Computed values

harmonic transition-state theory on RPBE//rev-vdW-DF2 predicts that Ir(acac)(CO)₂* → Ir(CH₃C(O)CC(CH₃)O)(CO)₂* + H* on Ir(211) with 2.2 preadsorbed Si atoms per nm² (1.82 nm² cell, acac: acetylacetonate) (remark: may be too fast, as any rise to the separated fragments isn't counted) has a log10 kf(200 °C) in s⁻¹ of 12.6, a log10 kf(300 °C) in s⁻¹ of 13.1, a log10 kf(400 °C) in s⁻¹ of 13.1 and a log10 of the reactive sticking coefficient at 300 °C of 0.0. harmonic transition-state theory on optB88-vdW//rev-vdW-DF2 predicts that the reaction MoO2Br2* → MoOBr2* + O* on Si-terminated tetragonal MoSi2(112) precovered with 7.3 H per nm² (1.24 nm² cell) (remark: the same calculation in rev-vdW-DF2 missed its lab check on clean surfaces' barriers; the surface itself rearranges; the layer rearranges into a higher form than its reference, and a lower one may exist; may be too fast, as any rise to the separated fragments isn't counted) has a log10 kf(200 °C) in s⁻¹ of 6.7, a log10 kf(300 °C) in s⁻¹ of 7.9, a log10 kf(400 °C) in s⁻¹ of 8.7 and a decadic logarithm of the reactive sticking coefficient at 300 °C in the absence of blocking by the layer of 0.0.